gamma′-Fe4C [Pm-3m], spins alternating (111) planes | LDA | density of states N(E) averaged over approximately E_F ± 0.4 eV: 1.588 states/eV per atom | max. atomic spin moment m_s: 2.986 μB
VSi5C6 [P-4m2] | PW91 | density of states N(E) averaged over approximately E_F ± 0.4 eV: 0.203 states/eV per atom
Ge11C [Cm] | MS2 | density of states N(E) averaged over approximately E_F ± 0.4 eV: 0.095 states/eV per atom
W2V2S3Se5 [Pm] | optB88-vdW (remark: doubtful) | density of states N(E) averaged over approximately E_F ± 0.4 eV: 0.492 states/eV per atom
TaNSe [P2_1/c] | PBEsol | density of states N(E) averaged over approximately E_F ± 0.4 eV: 0.143 states/eV per atom
Zr2VSnSe8 [P-3m1] | LDA | density of states N(E) averaged over approximately E_F ± 0.4 eV: 0.457 states/eV per atom | max. atomic spin moment m_s: 0.000 μB | spin polarization P close to the Fermi level: 47.27 %
WTa3S7Se [P3m1] | PBE (remark: doubtful) | density of states N(E) averaged over approximately E_F ± 0.4 eV: 0.474 states/eV per atom
HfNbC2 [Imma] | PBE | density of states N(E) averaged over approximately E_F ± 0.4 eV: 0.305 states/eV per atom | ΔE relative to the P4/mmm configuration: -8.699 meV/atom
Ta2Re2SeTe7 [P3m1] | LDA | density of states N(E) averaged over approximately E_F ± 0.4 eV: 0.703 states/eV per atom
NbTi2W3N6 [P3m1] | LAK | density of states N(E) averaged over approximately E_F ± 0.4 eV: 0.390 states/eV per atom
cubic dititanium carbide | PBE | density of states N(E) averaged over approximately E_F ± 0.4 eV: 0.526 states/eV per atom
W5Ge3 [P63/mcm] | PBE | density of states N(E) averaged over approximately E_F ± 0.4 eV: 0.683 states/eV per atom
InLiO [P4/mmm] | PBE | density of states N(E) averaged over approximately E_F ± 0.4 eV: 0.174 states/eV per atom
Mo3ReS8 [P-6m2], at 3 GPa | PBE+D3(BJ) | density of states N(E) averaged over approximately E_F ± 0.4 eV: 0.247 states/eV per atom
Mn2PdCdSb2 [Pm] | PBE (remark: doubtful: the cells may differ in a second way, such as a distortion that only some of them made, so their differences needn't come from the stated change) | density of states N(E) averaged over approximately E_F ± 0.4 eV: 0.573 states/eV per atom | spin polarization P close to the Fermi level: -2.24 % | max. atomic spin moment m_s: 3.427 μB
PdCo3Si8 [Cmmm] | r2SCAN+rVV10 | density of states N(E) averaged over approximately E_F ± 0.4 eV: 0.238 states/eV per atom